Simulation summary

Task: estimate the HSE06 ΔSCF on r2SCAN+rVV10 geometries result for a Cl atom (bonded to Si of the surface) of reacted Cl2 (split into CH3Cl (with CH3 from the slab, with no bond to the surface) and Cl (on Si)) on α-cristobalite SiO2(101) with 2.4 OSiMe3 and 2.4 OH per nm² (coverage 0.61 per nm²) (remark: not checked against measurements; one of several forms of this termination; other products may be lower).
Answer: Cl 2p3/2 XPS chemical shift referenced to the Cl-bonded Cl atom of gas-phase Cl2 -3.52 eV

Task: estimate the r2SCAN ΔSCF on r2SCAN+rVV10 geometries result for a Cl atom (in ClGe; bonded to Ge) of reacted GeCl4 (split into ClGe (on Ru) and 3 × Cl (on Ru)) on bare (0001)-oriented ruthenium surface (0.99 nm⁻² coverage) (remark: not checked against measurements; other products may be lower; a charge-transfer final state, so the main line may lie higher).
Answer: Cl 2p3/2 binding energy shift relative to Cl bonded to Ge in gas-phase GeCl4 (work function of the adsorbate-free surface added) -3.24 eV and final-state term of ΔBE(Cl 2p3/2) vs. Cl bonded to Ge in gas-phase GeCl4, after adding the work function Φ of the adsorbate-free surface -2.56 eV